Computed values

According to r2SCAN meta-GGA, Pd8CuAu3 (P1) has a field gradient Vzz (Cu) of -0.22 ×10²¹ V/m², a field gradient's asymmetry (Cu) of 0.57, a quadrupole coupling size (Cu) of 1.17 MHz and a highest NQR line (Cu) of 0.616 MHz.
At the r2SCAN meta-GGA level, FeIr2Mn (No. 123) shows a field gradient Vzz (Mn) of -1.29 ×10²¹ V/m², a field gradient's asymmetry (Mn) of 0.00, a quadrupole coupling size (Mn) of 10.3 MHz, a highest NQR line (Mn) of 3.10 MHz, a field gradient Vzz (Fe) of -3.20 ×10²¹ V/m² and a field gradient's asymmetry (Fe) of 0.00.